Computed values

We ran GGA-PBEsol on MoAu3 (space group R-3m) (remark: without LO-TO splitting) and found that its highest Γ-point phonon frequency is 201 cm⁻¹. When Pb3Hg5S7Se (space group P3m1) is calculated with PET-OMat-S (machine-learned potential) (remark: without LO-TO splitting), the highest Γ-point phonon frequency is 249 cm⁻¹. We ran MACE-MPA-0 (machine-learned potential) on TiRu6Si5 (space group Cmmm) (remark: without LO-TO splitting) and found that its highest Γ-point phonon frequency is 414 cm⁻¹. We ran SevenNet-l3i5 (machine-learned potential) on Ir$_2$Ag$_3$ (space group #166) (remark: without LO-TO splitting) and found that its highest Γ-point phonon frequency is 162 cm⁻¹. When MgPb$_4$S$_3$Se$_2$ (space group #160) is calculated with MACE-MPA-0 (machine-learned potential) (remark: without LO-TO splitting), the highest Γ-point phonon frequency is 283 cm⁻¹. When Ti$_3$Mo$_5$ (space group #123) is calculated with PET-MAD-S 1.6 (machine-learned potential) (remark: without LO-TO splitting), the highest Γ-point phonon frequency is 264 cm⁻¹. We ran SevenNet-l3i5 (machine-learned potential) on Y$_2$MnPt$_4$As$_3$ (space group #115) (remark: without LO-TO splitting) and found that its highest Γ-point phonon frequency is 227 cm⁻¹. When XeC$_2$O$_4$F$_2$ (space group #12) (at 0.5 GPa) is calculated with rVV10 (remark: without LO-TO splitting), the highest Γ-point phonon frequency is 2281 cm⁻¹. We ran PET-OMat-S (machine-learned potential) on Tl2TeCl4Br2 (space group I4/mmm) (remark: without LO-TO splitting) and found that its highest Γ-point phonon frequency is 268 cm⁻¹. When In$_2$ScAlO$_6$ (space group #12) is calculated with SevenNet-0+D3(BJ) (machine-learned potential) (remark: without LO-TO splitting), the highest Γ-point phonon frequency is 677 cm⁻¹. When MnCo$_2$ (space group #227) is calculated with PET-OMat-S (machine-learned potential) (remark: without LO-TO splitting), the highest Γ-point phonon frequency is 392 cm⁻¹. We ran PET-MAD-S 1.6 (machine-learned potential) on Mg$_6$RhPt$_5$ (space group #65) (remark: without LO-TO splitting) and found that its highest Γ-point phonon frequency is 352 cm⁻¹.